First-principles data

* rutile (titanium dioxide), interstitial hydrogen neighboring a titanium vacancy (H_i–V_Ti), charge state -3, Cs symmetry: DFT (r2SCAN) (remark: the perfect host has unstable modes in r2SCAN) H–O bond length at the defect 0.973 angstrom, H···A distance (A = nearest acceptor faced by the defect H, here O) 2.209 angstrom, total magnetic moment (spin contribution) 0 Bohr magnetons